Computed values

## monoclinic InGaAlAs₃ (space group C2, No. 5), Bi_As (next to 1 Al, 1 Ga and 2 In), site fraction 1/18
r²SCAN results
lattice parameter a: 5.842 Å
cell length b: 17.53 Å
c lattice constant: 5.863 Å
average bond length at the dopant site (4 nearest neighbors): 2.724 Å
volumetric strain based on volume per atom: 1.841 %

## trigonal SrLaAg₂Ge₂ (space group P-3m1, No. 164)
r²SCAN results
electronic DOS in a window of about ±0.2 eV centered on the Fermi energy: 0.575 states/eV per atom